DFT results

Calculations on BiTaO4 (bismuth tantalate) (#15) with the Bethe-Salpeter equation (on r²SCAN's bands) yield a binding energy of the lowest singlet exciton by the Bethe-Salpeter equation of 0.439 eV and a height of the lowest singlet exciton above the lowest triplet of 35.5 meV.

Calculations on K2Ga2As2O7 (#164) (gap: G0W0) with the Bethe-Salpeter equation (on r²SCAN's bands) yield a binding energy of the lowest singlet exciton by the Bethe-Salpeter equation of 1.453 eV, a height of the first bright exciton above the lowest singlet of 0.000 meV, a separation of the lowest singlet from the first that isn't dark of 0.000 meV, a total oscillator strength of the first bright exciton of 4.40 per nm³, a best-polarised oscillator strength of the first bright exciton of 6.6 per nm³ and a height of the lowest singlet exciton above the lowest triplet of 916.0 meV.

Calculations on AcCuOS (#67) with the Bethe-Salpeter equation (on r²SCAN's bands) yield a binding energy of the lowest singlet exciton by the Bethe-Salpeter equation of 0.228 eV, a height of the first bright exciton above the lowest singlet of 0.000 meV and a separation of the lowest singlet from the first that isn't dark of 0.000 meV.

With the Bethe-Salpeter equation (on r²SCAN's bands), we obtain for CsPdBr3 (#12) a binding energy of the lowest singlet exciton by the Bethe-Salpeter equation of 1.386 eV, a height of the first bright exciton above the lowest singlet of 875 meV, a total oscillator strength of the first bright exciton of 0.20 per nm³, a best-polarised oscillator strength of the first bright exciton of 0.6 per nm³ and a height of the lowest singlet exciton above the lowest triplet of 511.9 meV.

With the Bethe-Salpeter equation (on r²SCAN's bands), we obtain for KHgSbSe3 (#198) a binding energy of the lowest singlet exciton by the Bethe-Salpeter equation of 0.232 eV, a height of the first bright exciton above the lowest singlet of 0.000 meV, a separation of the lowest singlet from the first that isn't dark of 0.000 meV, a total oscillator strength of the first bright exciton of 0.68 per nm³, a best-polarised oscillator strength of the first bright exciton of 0.7 per nm³ and a height of the lowest singlet exciton above the lowest triplet of 102.2 meV.

With the Bethe-Salpeter equation (on r²SCAN's bands), we obtain for LiAlBr4 (I-4) (gap: HSE06) a binding energy of the lowest singlet exciton by the Bethe-Salpeter equation of 1.491 eV, a height of the first bright exciton above the lowest singlet of 0.000 meV, a total oscillator strength of the first bright exciton of 0.16 per nm³, a best-polarised oscillator strength of the first bright exciton of 0.2 per nm³ and a height of the lowest singlet exciton above the lowest triplet of 352.6 meV.

With the Bethe-Salpeter equation (on r²SCAN's bands), we obtain for Na5Co2Al3O10 (C2/m) a binding energy of the lowest singlet exciton by the Bethe-Salpeter equation of 2.716 eV, a height of the first bright exciton above the lowest singlet of 1901 meV, a separation of the lowest singlet from the first that isn't dark of 1317 meV, a total oscillator strength of the first bright exciton of 0.53 per nm³, a best-polarised oscillator strength of the first bright exciton of 1.6 per nm³ and a height of the lowest singlet exciton above the lowest triplet of 721.3 meV.

Calculations on KNaReH9 (#189) with the Bethe-Salpeter equation (on r²SCAN's bands) yield a binding energy of the lowest singlet exciton by the Bethe-Salpeter equation of 1.398 eV, a height of the first bright exciton above the lowest singlet of 118 meV, a separation of the lowest singlet from the first that isn't dark of 118 meV, a total oscillator strength of the first bright exciton of 0.96 per nm³, a best-polarised oscillator strength of the first bright exciton of 1.4 per nm³ and a height of the lowest singlet exciton above the lowest triplet of 587.8 meV.

With the Bethe-Salpeter equation (on r²SCAN's bands), we obtain for petedunnite (CaZnSi2O6) (gap: G0W0) a binding energy of the lowest singlet exciton by the Bethe-Salpeter equation of 0.622 eV, a height of the first bright exciton above the lowest singlet of 304 meV, a separation of the lowest singlet from the first that isn't dark of 304 meV and a height of the lowest singlet exciton above the lowest triplet of 104.9 meV.

Calculations on Zn2Se4O9 (#5) (gap: G0W0) with the Bethe-Salpeter equation (on r²SCAN's bands) yield a binding energy of the lowest singlet exciton by the Bethe-Salpeter equation of 0.439 eV, a height of the first bright exciton above the lowest singlet of 0.000 meV, a separation of the lowest singlet from the first that isn't dark of 0.000 meV, a total oscillator strength of the first bright exciton of 2.37 per nm³, a best-polarised oscillator strength of the first bright exciton of 7.1 per nm³ and a height of the lowest singlet exciton above the lowest triplet of 1241.0 meV.

With the Bethe-Salpeter equation (on r²SCAN's bands), we obtain for CrO3 (P3121) a binding energy of the lowest singlet exciton by the Bethe-Salpeter equation of 1.530 eV and a height of the lowest singlet exciton above the lowest triplet of 493.2 meV.

Calculations on Li2P2S6 (#12) with the Bethe-Salpeter equation (on r²SCAN's bands) yield a binding energy of the lowest singlet exciton by the Bethe-Salpeter equation of 0.739 eV, a height of the first bright exciton above the lowest singlet of 523 meV and a height of the lowest singlet exciton above the lowest triplet of 185.3 meV.

With the Bethe-Salpeter equation (on r²SCAN's bands), we obtain for CsHBr2 (#71) a binding energy of the lowest singlet exciton by the Bethe-Salpeter equation of 1.503 eV, a height of the first bright exciton above the lowest singlet of 0.000 meV, a separation of the lowest singlet from the first that isn't dark of 0.000 meV, a total oscillator strength of the first bright exciton of 9.76 per nm³, a best-polarised oscillator strength of the first bright exciton of 29.3 per nm³ and a height of the lowest singlet exciton above the lowest triplet of 1096.0 meV.

With the Bethe-Salpeter equation (on r²SCAN's bands), we obtain for Sn2(SO4)F2 (P2) a binding energy of the lowest singlet exciton by the Bethe-Salpeter equation of 0.589 eV, a height of the first bright exciton above the lowest singlet of 0.000 meV, a separation of the lowest singlet from the first that isn't dark of 0.000 meV, a total oscillator strength of the first bright exciton of 3.48 per nm³, a best-polarised oscillator strength of the first bright exciton of 10.5 per nm³ and a height of the lowest singlet exciton above the lowest triplet of 669.5 meV.

With the Bethe-Salpeter equation (on r²SCAN's bands), we obtain for γ-sodium tetrafluoroberyllate (gap: G0W0) a binding energy of the lowest singlet exciton by the Bethe-Salpeter equation of 2.113 eV, a height of the first bright exciton above the lowest singlet of 275 meV, a separation of the lowest singlet from the first that isn't dark of 177 meV, a total oscillator strength of the first bright exciton of 0.93 per nm³, a best-polarised oscillator strength of the first bright exciton of 2.8 per nm³ and a height of the lowest singlet exciton above the lowest triplet of 147.6 meV.

With the Bethe-Salpeter equation (on r²SCAN's bands), we obtain for (BrCl)2(BrF3) (#1) (gap: HSE06) a binding energy of the lowest singlet exciton by the Bethe-Salpeter equation of 1.766 eV, a height of the first bright exciton above the lowest singlet of 334 meV, a separation of the lowest singlet from the first that isn't dark of 0.000 meV, a total oscillator strength of the first bright exciton of 0.23 per nm³, a best-polarised oscillator strength of the first bright exciton of 0.7 per nm³ and a height of the lowest singlet exciton above the lowest triplet of 740.9 meV.

Calculations on InAsF6 (#148) (gap: G0W0) with the Bethe-Salpeter equation (on r²SCAN's bands) yield a binding energy of the lowest singlet exciton by the Bethe-Salpeter equation of 1.251 eV, a height of the first bright exciton above the lowest singlet of 0.000 meV, a total oscillator strength of the first bright exciton of 1.82 per nm³, a best-polarised oscillator strength of the first bright exciton of 5.4 per nm³ and a height of the lowest singlet exciton above the lowest triplet of 1124.5 meV.

Calculations on Li2Cr2O7 (lithium dichromate) (#12) with the Bethe-Salpeter equation (on r²SCAN's bands) yield a binding energy of the lowest singlet exciton by the Bethe-Salpeter equation of 2.389 eV, a height of the first bright exciton above the lowest singlet of 630 meV and a height of the lowest singlet exciton above the lowest triplet of 311.6 meV.

With the Bethe-Salpeter equation (on r²SCAN's bands), we obtain for inverse perovskite strontium lithium hydride (#221) a binding energy of the lowest singlet exciton by the Bethe-Salpeter equation of 0.214 eV, a height of the first bright exciton above the lowest singlet of 0.000 meV, a separation of the lowest singlet from the first that isn't dark of 0.000 meV, a total oscillator strength of the first bright exciton of 1.58 per nm³, a best-polarised oscillator strength of the first bright exciton of 1.6 per nm³ and a height of the lowest singlet exciton above the lowest triplet of 30.0 meV.

With the Bethe-Salpeter equation (on r²SCAN's bands), we obtain for K5V3F20 (C2/m) a binding energy of the lowest singlet exciton by the Bethe-Salpeter equation of 2.562 eV, a separation of the lowest singlet from the first that isn't dark of 843 meV and a height of the lowest singlet exciton above the lowest triplet of 195.7 meV.

With the Bethe-Salpeter equation (on r²SCAN's bands), we obtain for K4H3(OH) (#160) a binding energy of the lowest singlet exciton by the Bethe-Salpeter equation of 1.055 eV, a height of the first bright exciton above the lowest singlet of 0.000 meV, a total oscillator strength of the first bright exciton of 4.04 per nm³, a best-polarised oscillator strength of the first bright exciton of 6.1 per nm³ and a height of the lowest singlet exciton above the lowest triplet of 472.4 meV.

Calculations on Mg(NH2)2 (#72) with the Bethe-Salpeter equation (on r²SCAN's bands) yield a binding energy of the lowest singlet exciton by the Bethe-Salpeter equation of 0.942 eV, a height of the first bright exciton above the lowest singlet of 0.000 meV, a separation of the lowest singlet from the first that isn't dark of 0.000 meV, a total oscillator strength of the first bright exciton of 1.84 per nm³, a best-polarised oscillator strength of the first bright exciton of 5.5 per nm³ and a height of the lowest singlet exciton above the lowest triplet of 176.1 meV.

With the Bethe-Salpeter equation (on r²SCAN's bands), we obtain for GeSF2 (I-4m2) a binding energy of the lowest singlet exciton by the Bethe-Salpeter equation of 0.347 eV, a height of the first bright exciton above the lowest singlet of 0.000 meV and a total oscillator strength of the first bright exciton of 0.23 per nm³.

With the Bethe-Salpeter equation (on r²SCAN's bands), we obtain for KGeBrCl2 (#11) a binding energy of the lowest singlet exciton by the Bethe-Salpeter equation of 1.013 eV, a height of the first bright exciton above the lowest singlet of 31 meV, a separation of the lowest singlet from the first that isn't dark of 31 meV, a total oscillator strength of the first bright exciton of 4.67 per nm³, a best-polarised oscillator strength of the first bright exciton of 14.0 per nm³ and a height of the lowest singlet exciton above the lowest triplet of 639.8 meV.